Computed values

crystal & case & functional & remark & result \\
\hline
amorphous oxide with a metal composition of In:Ga:Zn = 1:4:1 & O atom (bonded to 1 In, 1 Ga and 2 Zn; 3.88 Å from the defect) at interstitial H (charge +1; as a hydroxyl; nearest metals Ga at 2.4 Å, Zn at 2.5 Å, In at 2.6 Å, In at 2.8 Å and Zn at 3.4 Å) & HSE06 on r2SCAN geometries & such values missed their lab check; a learned potential made the glass & ¹⁷O quadrupole coupling constant (C_Q) 4.21 MHz \\
tetragonal (P42/nmc) ZrO2 with Ti on 12.5% of the cation sites & clamped to the polar phase's (001) plane at -2% biaxial strain, in its own lowest orientation, one quasi-random Zr28Ti4O64 cell & r2SCAN+rVV10 & this method missed its lab check & relative energy with respect to the ferroelectric Pca2_1 film 14.0 meV per formula unit \\
reaction Ni(iPr-amd)2* → Ni(iPr-amd)* + iPr-amd* on Al/Ni-terminated NiAl(110) precovered with 1.8 CH3CH(CH2)CH3 per nm² & 1.64 nm² cell, iPr-amd: N,N'-diisopropylacetamidinate & harmonic transition-state theory on rev-vdW-DF2 & this method missed its lab check on clean surfaces' barriers; the barrier may be far too high, as the path may not begin at the reactant's lowest pose; the surface itself rearranges; the layer rearranges into a higher form than its reference, and a lower one may exist; any barrier to entering the layer is left out; may be too fast, as any rise to the separated fragments isn't counted & common logarithm of the reaction probability per surface collision from the gas phase at 300 °C, layer blocking not included -9.7 \\
amorphous ternary oxide containing indium and gallium in a mole ratio of 2 to 1 & Ga atom (neighbours O at 1.82, 1.87, 1.95, 2.02 and 2.13 Å; nearest metal In at 3.03 Å), pristine structure from quench run 8 & LAK ΔSCF on r2SCAN geometries & not checked against measurements; a learned potential made the glass & ΔE_B(Ga 2p) with respect to the pristine-film Ga average -0.14 eV \\